formula & symmetry & case & method & remark & result \\
\hline
Cr-Pd-Au compound CrPd3Au2 & C2/m, #12 & tungsten substitutional on chromium (W_Cr), 1 out of 6 & BEEF-vdW & not the ground state; doubtful: it includes the strain energy of another functional's geometry & substitution energy E_sub 0.25 eV \\
yttrium molybdenum nitride (YMoN3) & Ama2, #40 & (100) slab, 11.2-Å-thick slab & HSE & - & E_vac − E_CBM 2.60 eV \\
Mo2S3Te3W & Cm, #8 & - & HISS & doubtful & electron band mass 0.50 m_0 \\
YNbN2 & P63/mmc & (11-20) surface, 7.9 Å film & GGA-PBEsol & - & theoretical E_gap 0.00 eV \\
Li3PSe4 (lithium tetraselenophosphate) & I-42m, #121 & - & PBEsol+D3(BJ) & doubtful: it relaxed to a cell whose proportions differ from the given one's by over 8% & median photon energy of the optical transitions 5.206 eV \\
barium nickel ruthenium germanide (BaNiRuGe2) & I-4m2, #119 & (100) slab, 8.1-Å-thick slab & BEEF-vdW & doubtful: it includes the strain energy of another functional's geometry & surface energy 1.04 J/m2 \\
Cd3Mg3SSe5 & Cm, #8 & mercury substitutional on cadmium (Hg_Cd) (site 2 of 3), 1 out of 9 & rev-vdW-DF2 & - & theoretical largest spacing between adjacent energy levels near the Fermi level 1.274 eV; theoretical energy gap between occupied and unoccupied states 1.274 eV \\
Fe6PtNi2 & C2/m & (100) surface, 10.5 Å film & HSE & - & density of states N(E) averaged over approximately EF ± 0.2 eV 0.256 states/eV per atom; spin polarisation of the electronic states near the Fermi level -17.88 %; maximum local spin moment 3.413 μ_B \\
Cd5STe4 & I-4m2, #119 & neutral vacancy on the tellurium sublattice (V_Te) (site 2 of 2), supercell size: 30 atoms & DD-r²SCANH & - & theoretical largest spacing between adjacent energy levels near the Fermi level 1.831 eV; theoretical energy gap between occupied and unoccupied states 1.831 eV \\
TiV5Sn2O2 & Amm2 & - & optPBE-vdW & doubtful: it includes the strain energy of another functional's geometry & enthalpy of formation -0.83 eV/atom \\
yttrium scandium antimonide (Y5Sc3Sb8) & R-3m, #166 & neutral vacancy on the antimony sublattice (V_Sb) (next to 2 Sc and 4 Y), pure-element reservoirs, 32-atom supercell & HSE & doubtful: it includes the strain energy of another functional's geometry & E_form 3.29 eV \\
Bi2Br2MgMnS4 & C2/m, #12 & - & GGA-PBEsol & not the ground state & electron band mass 0.81 m_0 \\
tantalum cobalt boride (TaCo2B4) & Immm, #71 & (001) slab, 18.5-Å-thick slab & HSE & doubtful: it includes the strain energy of another functional's geometry & surface energy 3.07 J/m2 \\
molybdenum ruthenium nitride (Mo3RuN4) & P-6m2, #187 & - & r²SCAN & - & bulk modulus B0 353 GPa \\
Mg-Cu-Zn compound Mg6CuZn & I4/mmm, #139 & (100) slab, 11.0-Å-thick slab & GGA-PBEsol & - & surface energy 0.85 J/m2 \\
β-zinc diphosphide & P21/c, #14 & mercury substitutional on zinc (Hg_Zn) (site 2 of 2), 1 out of 16 & r²SCAN & - & substitution energy E_sub 1.02 eV \\
K4InBr2Cl3 & C2/m & - & r²SCAN+D3(BJ) & doubtful: it includes the strain energy of another functional's geometry & alloy formation enthalpy from the I4/m parent compounds K4InBr5 and K4InCl5 6.025 meV per atom \\
magnesium gallium indium oxide (Mg2GaIn3O8) & R3m, #160 & - & LAK & - & electron band mass 0.26 m_0 \\
La-Pd-Ag compound La4PdAg3 & P4/mmm, #123 & lithium substitutional on silver (Li_Ag) (14-fold site), 1 out of 12 & HSE & - & density of states N(E) averaged over approximately EF ± 0.4 eV 0.744 states/eV per atom \\
(010) Al5As2P2Sb surface & Cm, #8 & 6.0-Å-thick slab & HSE12s & - & E_vac − E_CBM 4.99 eV \\
magnesium zinc cobalt sulfide (MgZnCo4S8) & F-43m, #216 & neutral copper interstitial (Cu_i), pure-element reservoirs, 28-atom supercell & r²SCAN+rVV10 & - & E_form 1.72 eV \\
Au2Ag3 & R-3m & (10-11) surface, 9.9 Å film & HSE & doubtful: it includes the strain energy of another functional's geometry & surface energy 0.94 J/m2 \\
zirconium silicide (Zr3Si2) & P4/mbm, #127 & - & r²SCAN & - & density of states N(E) averaged over approximately EF ± 0.4 eV 0.685 states/eV per atom \\
Sc-Zr-Sn compound Sc3ZrSn2 & P-4m2, #115 & neutral vacancy on the zirconium sublattice (V_Zr), pure-element reservoirs, 24-atom supercell & GGA-PBEsol & - & E_form 1.63 eV \\
MoPt3Pd3 & P63/m & (0001) surface, 4.5 Å film & PET-OMAD-S (machine-learned potential) & - & surface energy 1.85 J/m2 \\
Y-Sc-Ag-Cu compound YScAgCu & P4mm, #99 & - & SG4 & - & density of states N(E) averaged over approximately EF ± 0.4 eV 0.853 states/eV per atom \\
(100) Co2LaPSi surface & I4mm, #107 & 5.9-Å-thick slab & PBEsol+DMFT & - & maximum dynamically screened moment of a d shell in the paramagnetic state 0.192 μ_B; largest instantaneous d-shell moment m_inst 1.387 μ_B; quasiparticle mass enhancement 1.286 \\
scandium cobalt carbide (ScCo2C) & P6222, #180 & neutral vacancy on the cobalt sublattice (V_Co), supercell size: 36 atoms & DFT-LDA & - & density of states N(E) averaged over approximately EF ± 0.4 eV 0.801 states/eV per atom \\
gold silver germanide (Au5Ag4Ge) & P4/mmm, #123 & (101) slab, 11.4-Å-thick slab & PBEsol+D3(BJ) & - & density of states N(E) averaged over approximately EF ± 0.2 eV 0.328 states/eV per atom \\
Ca3Pd2Ga3Ge & P-62m & - & PET-OMAD-S (machine-learned potential) & - & enthalpy of formation -0.62 eV/atom \\
Y-Pd-Zn-Ga compound YPd2ZnGa2 & P-3m1, #164 & - & HSE & - & density of states N(E) averaged over approximately EF ± 0.2 eV 0.359 states/eV per atom \\
Ge3Si6Sn5 & P1, #1 & neutral vacancy on the silicon sublattice (V_Si) (next to 1 Ge and 3 Si), pure-element reservoirs, 28-atom supercell & PET-MAD-S 1.6 (machine-learned potential) & - & E_form 1.96 eV \\